Calculated properties

HfSnS4 [No. 82] was studied in PBEsol, where its bulk modulus equals 11 GPa.
Within PBEsol, Nb3Ru6InGa2 [No. 71] is found to have a bulk modulus of 247 GPa.
FeTi [No. 166] was studied in PBEsol, where its bulk modulus equals 211 GPa.
HfAg3S4 [No. 215] was studied in vdW-DF2, where its bulk modulus equals 20 GPa.
Within PBEsol, Li3H2F [Immm] is found to have a bulk modulus of 46 GPa.
Within PET-MAD-S 1.6 (machine-learned potential), Sr2YScPt4Zn2 [No. 21] is found to have a bulk modulus of 78 GPa.
ordered Mg0.2Cd0.8Se0.6S0.4 [No. 5] was studied in PET-OMAD-S+D3(BJ) (machine-learned potential), where its bulk modulus equals 58 GPa.
Within r2SCAN, GaAs2 [Pa-3] is found to have a bulk modulus of 70 GPa.
ordered Sn0.25Si0.375Ge0.375 [No. 8] was studied in GFN1-xTB (tight binding), where its bulk modulus equals 68 GPa.
Within optB88-vdW, CaHfN2 [No. 129] is found to have a bulk modulus of 123 GPa.
Within PET-OMat-S (machine-learned potential), TlGa3Te4S4 [No. 1] is found to have a bulk modulus of 15 GPa.
ZnAlInTiO6 [No. 146] was studied in LDA+U, where its bulk modulus equals 204 GPa.
Pb2Mn2S3Te [Pm] was studied in PBEsol (remark: not the ground state), where its bulk modulus equals 42 GPa.
Within HSE06, Mg3Y2Lu [No. 123] is found to have a bulk modulus of 45 GPa.
Sr2Mg2Zn2Si3Ge [C2] was studied in PBEsol, where its bulk modulus equals 60 GPa.
Be3Zn3TeSe5 [No. 8] was studied in HSE06, where its bulk modulus equals 66 GPa.